Simulation summary

1. amorphous indium gallium zinc oxide with an atomic ratio of In:Ga:Zn = 1:1:2, In atom (with a share of the trapped electrons; neighbours O at 2.13, 2.18, 2.22 and 2.25 Å; nearest metal Ga at 2.86 Å; 1.76 Å from the defect) at an O vacancy (charge 0; the missing O was bonded to 1 In, 1 Ga and 1 Zn; nearest metals Ga at 1.4 Å, In at 1.8 Å, Zn at 2.4 Å, Zn at 3.2 Å and Zn at 3.3 Å): LAK ΔSCF on r²SCAN geometries (remark: not checked against measurements; a learned potential made the glass) XPS chemical shift ΔE$_b$ of the In 3d level relative to its mean in the defect-free film -0.10 eV
2. zinc-blende InP (space group F-43m), O on P's site next to interstitial H, charge +2, atom: In with 1 O at 2.29 Å and 3 P at 2.53 to 2.56 Å, 2.3 Å from the defect: r²SCAN ΔSCF (remark: such values missed their lab check, which had only other elements; one k-point can split like atoms by about 0.3 eV) In 3d binding energy shift with respect to the pristine bulk 0.84 eV, initial-state In 3d binding-energy shift with respect to the pristine crystal 0.70 eV, ΔE$_B$(In 3d) due to final-state effects (vs. the pristine host) 0.14 eV
3. a-InZnO (In:Zn = 1:1), In atom (with a share of the trapped electrons; neighbours O at 2.05, 2.19 and 2.21 Å; nearest metal Zn at 2.64 Å; 4.04 Å from the defect) at interstitial H (charge -1; as a hydroxyl; nearest metals Zn at 2.4 Å, Zn at 2.6 Å, Zn at 2.7 Å, Zn at 2.7 Å and Zn at 2.9 Å): r²SCAN ΔSCF (remark: not checked against measurements; a learned potential made the glass; it may ionize in a larger cell; metals trap two of the electrons, and in HSE06 such forms are almost never as stable as charge +1; includes a lasting rearrangement of the glass; without the cell's charged background, about 0.2 eV higher per unit of positive charge) XPS chemical shift ΔE$_b$ of the In 3d level relative to its mean in the defect-free film -0.42 eV
4. amorphous InGaZnO$_4$ with a low mass density of 4.75 g cm⁻³, In atom (with a share of the trapped electrons; neighbours O at 2.28 and 2.30 Å; nearest metal Zn at 3.39 Å; 3.65 Å from the defect) at an O vacancy holding one H (charge -1; as H on metal; the missing O was bonded to 2 In and 1 Ga; nearest metals Ga at 1.6 Å, In at 2.3 Å, Ga at 3.3 Å, In at 3.6 Å and In at 3.7 Å): LAK ΔSCF on r²SCAN geometries (remark: not checked against measurements; a learned potential made the glass; metals trap two of the electrons, and in HSE06 such forms are almost never as stable as charge +1; without the cell's charged background, about 0.2 eV higher per unit of positive charge) XPS chemical shift ΔE$_b$ of the In 3d level relative to its mean in the defect-free film -0.06 eV
5. amorphous indium gallium zinc oxide with an atomic ratio of In:Ga:Zn = 4:2:3, In atom (with a share of the trapped electrons; neighbours O at 2.07, 2.16, 2.19 and 2.23 Å; nearest metal In at 2.94 Å; 2.0 Å from the defect) at an O vacancy (charge 0; the missing O was bonded to 3 In; nearest metals In at 1.6 Å, In at 2.0 Å, In at 2.2 Å, Ga at 3.0 Å and Zn at 3.2 Å): LAK ΔSCF on r²SCAN geometries (remark: not checked against measurements; a learned potential made the glass) XPS chemical shift ΔE$_b$ of the In 3d level relative to its mean in the defect-free film -0.20 eV
6. a-InZnO (In:Zn = 1:3), In atom (neighbours O at 2.13, 2.16, 2.22, 2.24, 2.29 and 2.32 Å; nearest metal Zn at 3.01 Å), defect-free, quenched sample 3: HSE06 ΔSCF on r²SCAN geometries (remark: not checked against measurements; a learned potential made the glass) XPS chemical shift ΔE$_b$ of the In 3d level relative to its mean in the defect-free film 0.05 eV
7. a-SiO$_2$ on a-InGaZnO$_4$ (model 2), In atom (bonded to 5 O at 2.09 to 2.29 Å; 3.7 Å from the defect's centre; 0.4 Å into the amorphous InGaZnO4 from the interface) at an O vacancy with added H (charge +1; 2.8 Å into the amorphous SiO2 from the interface) in a stack: HSE06 ΔSCF (remark: atoms' shifts narrowly missed their lab check; one small model of the interface; atoms move off their sites) In 3d core-level shift (CLS) referenced to the same atom in the defect-free cell 0.84 eV
8. a-InGaO (In:Ga = 1:2), In atom (with a share of the trapped electrons; neighbours O at 2.08, 2.15, 2.16, 2.23 and 2.30 Å; nearest metal In at 2.72 Å; 5.31 Å from the defect) at interstitial H (charge -1; as a hydroxyl; nearest metals Ga at 2.4 Å, In at 2.5 Å, In at 2.8 Å, Ga at 2.9 Å and Ga at 3.0 Å): LAK ΔSCF on r²SCAN geometries (remark: not checked against measurements; a learned potential made the glass; it may ionize in a larger cell; metals trap two of the electrons, and in HSE06 such forms are almost never as stable as charge +1; without the cell's charged background, about 0.2 eV higher per unit of positive charge) XPS chemical shift ΔE$_b$ of the In 3d level relative to its mean in the defect-free film -0.99 eV
9. amorphous indium gallium zinc oxide with an atomic ratio of In:Ga:Zn = 4:1:1, In atom (with a share of the trapped electrons; neighbours O at 2.13, 2.18, 2.25 and 2.30 Å; nearest metal In at 2.84 Å; 4.41 Å from the defect) at interstitial H (charge -1; as a hydroxyl; nearest metals In at 2.4 Å, In at 2.5 Å, In at 2.8 Å, In at 2.9 Å and In at 2.9 Å): LAK ΔSCF on r²SCAN geometries (remark: not checked against measurements; a learned potential made the glass; it may ionize in a larger cell; metals trap two of the electrons, and in HSE06 such forms are almost never as stable as charge +1; includes a lasting rearrangement of the glass; without the cell's charged background, about 0.2 eV higher per unit of positive charge) XPS chemical shift ΔE$_b$ of the In 3d level relative to its mean in the defect-free film -0.27 eV
10. bixbyite In2O3 (space group Ia-3), Au on In's site, charge 0, on the In site with 6 O at 2.13 to 2.23 Å, atom: In with 6 O at 2.05 to 2.25 Å, 3.9 Å from the defect: HSE06 ΔSCF on r²SCAN geometries (remark: such values missed their lab check, which had only other elements) In 3d core-level shift relative to the same site in the perfect crystal -0.21 eV, In 3d core-level shift with respect to the site-averaged pristine bulk value -0.19 eV
11. amorphous indium gallium zinc oxide with an atomic ratio of In:Ga:Zn = 1:3:2, In atom (with a share of the trapped electrons; neighbours O at 2.12, 2.15, 2.20 and 2.25 Å; nearest metal Ga at 2.64 Å; 2.21 Å from the defect) at an O vacancy (charge 0; the missing O was bonded to 3 In and 1 Ga; nearest metals Ga at 1.7 Å, In at 2.2 Å, In at 2.5 Å, In at 2.6 Å and Zn at 3.1 Å): HSE06 ΔSCF on r²SCAN geometries (remark: not checked against measurements; a learned potential made the glass) XPS chemical shift ΔE$_b$ of the In 3d level relative to its mean in the defect-free film -0.43 eV
12. a-InZnO (In:Zn = 1:2), In atom (with a share of the trapped electrons; neighbours O at 2.12, 2.13, 2.22, 2.28 and 2.52 Å; nearest metal Zn at 2.67 Å; 1.97 Å from the defect) at an O vacancy (charge 0; the missing O was bonded to 2 In and 2 Zn; nearest metals In at 2.0 Å, Zn at 2.0 Å, Zn at 2.1 Å, In at 2.4 Å and Zn at 3.4 Å): r²SCAN ΔSCF (remark: not checked against measurements; a learned potential made the glass; it may ionize in a larger cell) XPS chemical shift ΔE$_b$ of the In 3d level relative to its mean in the defect-free film -0.59 eV
13. amorphous indium gallium zinc oxide with an atomic ratio of In:Ga:Zn = 2:1:2, In atom (with a share of the trapped electrons; neighbours O at 2.14, 2.28 and 2.50 Å; nearest metal Zn at 2.94 Å; 2.51 Å from the defect) at an O vacancy holding one H (charge -1; as H on metal; the missing O was bonded to 1 In, 1 Ga and 1 Zn; nearest metals Ga at 1.8 Å, Zn at 2.0 Å, In at 2.5 Å, Zn at 3.0 Å and Zn at 3.3 Å): HSE06 ΔSCF on r²SCAN geometries (remark: not checked against measurements; a learned potential made the glass; it may ionize in a larger cell; metals trap two of the electrons, and in HSE06 such forms are almost never as stable as charge +1; includes a lasting rearrangement of the glass; without the cell's charged background, about 0.2 eV higher per unit of positive charge) XPS chemical shift ΔE$_b$ of the In 3d level relative to its mean in the defect-free film -0.77 eV
14. amorphous indium gallium zinc oxide with an atomic ratio of In:Ga:Zn = 10:1:1, In atom (with a share of the trapped electrons; neighbours O at 2.08, 2.16, 2.30 and 2.34 Å; nearest metal Ga at 3.25 Å; 1.74 Å from the defect) at an O vacancy (charge 0; the missing O was bonded to 4 In; nearest metals In at 1.7 Å, In at 2.3 Å, In at 2.6 Å, In at 2.7 Å and Ga at 3.4 Å): r²SCAN ΔSCF (remark: not checked against measurements; a learned potential made the glass; it may ionize in a larger cell) XPS chemical shift ΔE$_b$ of the In 3d level relative to its mean in the defect-free film -0.77 eV
15. amorphous In-Ga-Zn oxide (In:Ga:Zn = 1:1:4), In atom (with a share of the trapped electrons; neighbours O at 2.08, 2.15, 2.24, 2.41 and 2.48 Å; nearest metal Ga at 2.58 Å; 1.77 Å from the defect) at an O vacancy holding one H (charge -1; as H on metal; the missing O was bonded to 1 In and 3 Zn; nearest metals Ga at 1.5 Å, In at 1.8 Å, Zn at 2.5 Å, Zn at 2.6 Å and Zn at 3.3 Å): LAK ΔSCF on r²SCAN geometries (remark: not checked against measurements; a learned potential made the glass; metals trap two of the electrons, and in HSE06 such forms are almost never as stable as charge +1; without the cell's charged background, about 0.2 eV higher per unit of positive charge) XPS chemical shift ΔE$_b$ of the In 3d level relative to its mean in the defect-free film -0.58 eV
16. amorphous indium gallium zinc oxide with an atomic ratio of In:Ga:Zn = 1:2:1, In atom (neighbours O at 2.06, 2.12, 2.18, 2.31 and 2.63 Å; H at 1.76 Å; nearest metal Ga at 3.12 Å; 1.76 Å from the defect) at an O vacancy holding two H (charge +2; as one H on metal and a hydroxyl; the missing O was bonded to 2 In, 1 Ga and 1 Zn; nearest metals Zn at 2.0 Å, Ga at 2.1 Å, In at 2.5 Å, In at 2.9 Å and Ga at 3.2 Å): HSE06 ΔSCF on r²SCAN geometries (remark: not checked against measurements; a learned potential made the glass; without the cell's charged background, about 0.2 eV higher per unit of positive charge) XPS chemical shift ΔE$_b$ of the In 3d level relative to its mean in the defect-free film 0.06 eV
17. a-InGaO (In:Ga = 1:1), random atom, defect-free: HSE06 ΔSCF on r²SCAN geometries (remark: not checked against measurements; a learned potential made the glass) ΔE$_B$(In 3d) relative to the In average in the defect-free film (mean of 8 sites) -0.08 eV, XPS binding-energy shift of In 3d from the indium average in the defect-free film (lowest value among 8 sites) -0.44 eV, In 3d core-level binding energy shift relative to the In average in the defect-free film (maximum over 8 sites) 0.51 eV, 1σ of the In 3d CLS (N = 8 sites) 0.29 eV, In 3d BE shift vs. the defect-free film's In mean (average of the 3 sites with 5 O as bonded neighbors) -0.03 eV, In 3d BE shift vs. the defect-free film's In mean (average of the 4 sites with 6 O as bonded neighbors) -0.03 eV
18. amorphous In-Ga-Zn oxide (In:Ga:Zn = 2:1:1), In atom (neighbours O at 2.06, 2.14, 2.21 and 2.30 Å; H at 1.78 Å; nearest metal In at 3.14 Å; 1.78 Å from the defect) at an O vacancy holding one H (charge -1; as H on metal; the missing O was bonded to 3 In and 1 Zn; nearest metals In at 2.0 Å, In at 2.1 Å, Zn at 2.3 Å, In at 2.5 Å and Zn at 3.3 Å): LAK ΔSCF on r²SCAN geometries (remark: not checked against measurements; a learned potential made the glass; it may ionize in a larger cell; metals trap two of the electrons, and in HSE06 such forms are almost never as stable as charge +1; includes a lasting rearrangement of the glass; without the cell's charged background, about 0.2 eV higher per unit of positive charge) XPS chemical shift ΔE$_b$ of the In 3d level relative to its mean in the defect-free film -0.06 eV
19. amorphous In-Ga-Zn oxide (In:Ga:Zn = 5:1:6), In atom (with a share of the trapped electrons; neighbours O at 2.13, 2.17 and 2.25 Å; nearest metal Zn at 2.64 Å; 1.4 Å from the defect) at an O vacancy (charge 0; the missing O was bonded to 2 In and 2 Zn; nearest metals In at 1.4 Å, Zn at 2.2 Å, Zn at 2.6 Å, Zn at 2.6 Å and In at 2.7 Å): r²SCAN ΔSCF (remark: not checked against measurements; a learned potential made the glass) XPS chemical shift ΔE$_b$ of the In 3d level relative to its mean in the defect-free film -0.22 eV
20. amorphous In-Ga-Zn oxide (In:Ga:Zn = 3:1:1), In atom (with a share of the trapped electrons; neighbours O at 2.10, 2.13, 2.14 and 2.22 Å; nearest metal In at 3.05 Å; 1.91 Å from the defect) at an O vacancy (charge 0; the missing O was bonded to 3 In; nearest metals In at 1.9 Å, In at 1.9 Å, In at 2.0 Å, Ga at 3.5 Å and In at 3.8 Å): HSE06 ΔSCF on r²SCAN geometries (remark: not checked against measurements; a learned potential made the glass) XPS chemical shift ΔE$_b$ of the In 3d level relative to its mean in the defect-free film 0.06 eV
21. a-InGaO (In:Ga = 3:1), In atom (neighbours O at 2.05, 2.15, 2.19, 2.19, 2.35 and 2.64 Å; nearest metal Ga at 3.04 Å; 3.16 Å from the defect) at interstitial H (charge +1; as a hydroxyl; nearest metals In at 2.5 Å, In at 2.7 Å, In at 2.7 Å, Ga at 2.8 Å and Ga at 2.9 Å): HSE06 ΔSCF on r²SCAN geometries (remark: not checked against measurements; a learned potential made the glass; includes a lasting rearrangement of the glass; without the cell's charged background, about 0.2 eV higher per unit of positive charge) XPS chemical shift ΔE$_b$ of the In 3d level relative to its mean in the defect-free film 0.12 eV
22. cation-terminated In$_{0.5}$Ga$_{0.5}$As(001)/Al$_2$O$_3$ heterostructure, In atom (bonded to 3 As at 2.67 to 2.72 Å and 1 In at 3.08 Å; 2.2 Å from the defect's centre; 6.1 Å into the In0.5Ga0.5As from the interface) at an As vacancy (charge +1; 4.8 Å into the In0.5Ga0.5As from the interface) in a stack: PBEsol ΔSCF on HSE06 geometries (remark: atoms' shifts narrowly missed their lab check; one small model of the interface; the alloy is an ordered stand-in) In 3d core-level shift (CLS) referenced to the same atom in the defect-free cell 0.13 eV, initial-state contribution to the In 3d core-level shift relative to the same atom without the defect 0.25 eV, final-state term of ΔE$_B$(In 3d) relative to the same atom in the defect-free model -0.12 eV
23. a-InZnO (In:Zn = 5:1), In atom (neighbours O at 2.06, 2.07, 2.13 and 2.16 Å; H at 1.83 Å; nearest metal Zn at 3.04 Å; 1.83 Å from the defect) at an O vacancy holding two H (charge 0; as two H on metals; the missing O was bonded to 3 In; nearest metals In at 2.0 Å, In at 2.1 Å, In at 2.3 Å, In at 2.8 Å and In at 3.3 Å): HSE06 ΔSCF on r²SCAN geometries (remark: not checked against measurements; a learned potential made the glass) XPS chemical shift ΔE$_b$ of the In 3d level relative to its mean in the defect-free film 0.01 eV
24. a-InGaO (In:Ga = 2:1), In atom (with a share of the trapped electrons; neighbours O at 2.14, 2.19, 2.31 and 2.36 Å; nearest metal In at 2.84 Å; 1.7 Å from the defect) at an O vacancy (charge 0; the missing O was bonded to 2 In and 1 Ga; nearest metals In at 1.7 Å, In at 1.7 Å, Ga at 2.6 Å, Ga at 3.1 Å and Ga at 3.3 Å): LAK ΔSCF on r²SCAN geometries (remark: not checked against measurements; a learned potential made the glass; it may ionize in a larger cell) XPS chemical shift ΔE$_b$ of the In 3d level relative to its mean in the defect-free film -0.80 eV